DFT results

| Compound | Space group | System | Functional | Result | experimental value |
|---|---|---|---|---|---|
| Mn5ZnGa4 | P4/mmm, #123 | j: 0.38, double counting: fixed, bands: pbesol, kelvin: 600 | PBEsol+DMFT at 600 K with J = 0.38 eV and a fixed double counting | minimum of the magnetic-ion character at the VBM and at the CBM (DMFT, 0 if gapless or if the gap is set by a wide band) 0.00 % | - |
| Sr2ZnN2 | I4/mmm | - | hybrid DFT (HSE06) | calculated direct band gap 1.66 eV; bandgap calculated with spin–orbit coupling (SOC) 1.63 eV | - |
| RbSrCl3 | R-3 | - | DFT (r2SCAN) | magnetization M 0.00 Bohr magnetons per atom | - |
| CrRh3 | Pm-3m | - | DFT (r2SCAN) | volumetric mass density 11.05 g cm⁻³; energy relative to competing phases -27 meV/atom; E_coh 5.11 eV/atom; D(E_F) 0.95 per eV per atom | - |
| Fe7Ni5 | Cmmm | (010) surface | DFT (r2SCAN) | surface formation energy 2.52 J/m2 | - |
| Ti6Ga2N | P-3m1 | - | DFT (r2SCAN) | shear modulus μ 72 GPa; modulus of elasticity 184 GPa | - |
| ZrTiCu | I4mm, #107 | - | DFT (r2SCAN) | shear modulus μ 53 GPa; modulus of elasticity 138 GPa | - |
| ThSc2 | R-3m | (01-15) surface | DFT (r2SCAN) | WF 3.43 eV | - |
| FeMoO4 | P-1, #2 | element: Fe | PBEsol+U+V (U and V by linear response) | maximum atomic moment m_max within PBEsol+U+V 3.40 μ_B | - |
| chalcopyrite CuInSe2 | I-42d, #122 | - | r²SCAN+rVV10 | E_f -0.54 eV/atom | formation enthalpy = -200 kJ/mol |
| TaPt2 | Cmcm, #63 | - | DFT (r2SCAN) | magnetization M 0.00 Bohr magnetons per atom | - |
| NaYCl4 | P-1 | - | r²SCAN+rVV10 | volumetric mass density 2.89 g cm⁻³; energy relative to competing phases -2 meV/atom; E_coh 4.29 eV/atom | - |